Ag2MnAlS4 (I-4), neutral Ag vacancy (site 2 of 2), 32-atom cell by r2SCAN => spin polarization P close to the Fermi level 91.40 %, net spin magnetic moment per cell 15 Bohr magnetons, maximum site-projected spin moment 3.939 Bohr magnetons
CeRuAsO(101) surface (P4/nmm), 7.2 Å slab by PBEsol => spin polarization P close to the Fermi level 69.59 %, maximum site-projected spin moment 0.462 Bohr magnetons
rhombohedral perovskite LaNiO3, Hf on the La site, on 1 of 8 sublattice sites by HSE06 => spin polarization P close to the Fermi level 100 %, net spin magnetic moment per cell 9 Bohr magnetons, maximum site-projected spin moment 1.527 Bohr magnetons
TiBiSe2 (titanium bismuth selenide) (P-6m2), (11-20) surface plane, 3.5 Å slab by HSE06 (remark: doubtful) => spin polarization P close to the Fermi level 55.59 %
IrCo2 (P-6m2), (11-20) surface, 7.8 Å film by HSE06 (remark: not the ground state; doubtful: the run may have ended in a false, metastable or unconverged electronic or spin state) => spin polarization P close to the Fermi level -27.26 %, maximum site-projected spin moment 2.363 Bohr magnetons
TiVO4 (Pmma) by r2SCAN => spin polarization P close to the Fermi level 99.55 %, maximum site-projected spin moment 0.913 Bohr magnetons
CeRh2Ge2 (I4/mmm), (100) surface, 4.1 Å film by EV93 (remark: doubtful) => spin polarization P close to the Fermi level 65.91 %, maximum site-projected spin moment 0.576 Bohr magnetons
ThCr2Si2-type LaCo2P2, Ni on the Co site, with 10% nickel by PBEsol (remark: doubtful: the average over energy may be far from the value at the Fermi level itself, and can even change the other way) => spin polarization P close to the Fermi level 10.60 %
MnPdTe4, (010) film, about 8 Å thick ({11-20} on the underlying hexagonal axes), with Ni for the outermost Mn by PBEsol => spin polarization P close to the Fermi level -1.48 %, maximum site-projected spin moment 2.812 Bohr magnetons
Ba4Fe3PbO12 (barium iron lead oxide) (Im-3m), Ca on the Ba site, on 1 of 8 sublattice sites by r2SCAN (remark: doubtful) => spin polarization P close to the Fermi level 72.28 %
divanadium trisulfide (V2S3) (R-3c), (11-20) surface plane, 8.4 Å slab by r2SCAN => spin polarization P close to the Fermi level 99.95 %, maximum site-projected spin moment 1.997 Bohr magnetons
Mn2ZnC (manganese zinc carbide) (P63/mmc), (10-10) surface plane, 4.9 Å slab by HSE06 (remark: doubtful) => spin polarization P close to the Fermi level -2.94 %
Hf5MnRh4 intermetallic (P4/mmm), (110) surface plane, 9.0 Å slab by HSE06 => spin polarization P close to the Fermi level -0.43 %, maximum site-projected spin moment 3.917 Bohr magnetons
Ti6V2FePt3N3 (C2/m) by rMS-RPBEl => spin polarization P close to the Fermi level 16.61 %, maximum site-projected spin moment 1.579 Bohr magnetons
RhNi3 (P63/mmc), (0001) surface, 8.2 Å film by v2-sregTM => spin polarization P close to the Fermi level -67.57 %, maximum site-projected spin moment 0.930 Bohr magnetons
V5Pd7 intermetallic (C2/m), (100) surface plane, 4.1 Å slab by r2SCAN => spin polarization P close to the Fermi level 31.00 %, maximum site-projected spin moment 2.342 Bohr magnetons
MnPd3Ga2 intermetallic (P4/mmm), (110) surface plane, 6.6 Å slab by HSE06 => spin polarization P close to the Fermi level -10.32 %, maximum site-projected spin moment 4.554 Bohr magnetons
Co4CuGa5 (P4/mmm), (110) surface, 8.0 Å film by HSE06 (remark: doubtful) => spin polarization P close to the Fermi level -0.46 %
Zr2FePd9 (P4/mmm), neutral C interstitial, 24-atom cell by r2SCAN+rVV10 => spin polarization P close to the Fermi level -43.91 %, net spin magnetic moment per cell 7.346 Bohr magnetons
HfTi3VN5 (hafnium titanium vanadium nitride) (Cm), neutral Ti vacancy (site 3 of 3), 30-atom host supercell by r2SCAN => spin polarization P close to the Fermi level 4.44 %, maximum site-projected spin moment 1.497 Bohr magnetons
Hf2VTe6 (C2/m), sheet, 2 layers by HSE06+D3(BJ) => spin polarization P close to the Fermi level 18.64 %, maximum site-projected spin moment 2.000 Bohr magnetons
CaCo2Si2N (I4/mmm), (100) surface, 3.7 Å film by r2SCAN (remark: doubtful) => spin polarization P close to the Fermi level -14.91 %
Co3PtNi2 intermetallic (I41/amd), (001) surface plane, 10.5 Å slab by SOGGA (remark: doubtful) => spin polarization P close to the Fermi level -79.05 %
VNbO4 (vanadium niobium oxide) (Pmma), neutral Nb vacancy, 24-atom host supercell by r2SCAN => spin polarization P close to the Fermi level 95.75 %, net spin magnetic moment per cell 3 Bohr magnetons, maximum site-projected spin moment 0.839 Bohr magnetons
Ti3VTe8 (titanium vanadium telluride) (R-3m), 2D sheet, 2 layers thick by HSE06+D3(BJ) (remark: doubtful: the cells may be in different spin or electronic states, so their differences needn't come from the stated change) => spin polarization P close to the Fermi level 14.15 %, maximum site-projected spin moment 1.986 Bohr magnetons
Nb4Mn5Al (P4/mmm), neutral Nb-on-Al antisite, 40-atom cell by PBEsol (remark: doubtful) => spin polarization P close to the Fermi level -12.73 %, net spin magnetic moment per cell 2.339 Bohr magnetons, maximum site-projected spin moment 0.265 Bohr magnetons
CsMnVCl6 (P312), neutral Cu interstitial, 27-atom cell by r2SCAN => spin polarization P close to the Fermi level 85.65 %, net spin magnetic moment per cell 22 Bohr magnetons, maximum site-projected spin moment 4.545 Bohr magnetons
SmPdZn (P-62m) by PBEsol => spin polarization P close to the Fermi level 89.18 %, maximum site-projected spin moment 5.568 Bohr magnetons
K2CuPbN6O12 (Fmmm), neutral K vacancy, 44-atom cell by PBEsol => spin polarization P close to the Fermi level -32.27 %, maximum site-projected spin moment 0.557 Bohr magnetons
FeZrF6 (iron zirconium fluoride) (Fm-3m), neutral Zr vacancy, 32-atom host supercell by r2SCAN+rVV10 => spin polarization P close to the Fermi level -7.20 %, maximum site-projected spin moment 4.077 Bohr magnetons
Zr2TiVN4 (zirconium titanium vanadium nitride) (R3m), Fe on the vanadium site, on 1 of 4 sublattice sites by r2SCAN+rVV10 => spin polarization P close to the Fermi level 13.54 %, net spin magnetic moment per cell 8.793 Bohr magnetons, maximum site-projected spin moment 3.416 Bohr magnetons
MnNi2Al3 intermetallic, film with its surfaces parallel to the (110) planes, thickness of about 8 Å, with substitution of the outermost Al by Zn by r2SCAN (remark: doubtful) => spin polarization P close to the Fermi level -34.01 %